DFT results

| Crystal | System | Theory | Remark | Log10 of the uptake rate on TaN(100) over that on HfO2 (250 °C) | Log10 of the uptake rate on TaN(100) over that on HfO2 (400 °C) | Log10 of the uptake rate on TaN(100) over that on HfO2 (550 °C) |
|---|---|---|---|---|---|---|
| bare cubic TaN(100), distorted versus amorphous HfO2 with 6.7 OH per nm² | initial uptake of MoO2Cl2 with no inhibitor, precursor at 10 Pa | transition-state theory on r2SCAN+rVV10 (no better than guessing on published processes) | this method missed its lab check on sticking probabilities; first steps on ideal surfaces, not a film's selectivity; one patch of a glass that a learned potential made; this approach missed its lab check on selectivity; uptake on TaN(100) may be too high | 0.0 | 0.0 | 0.0 |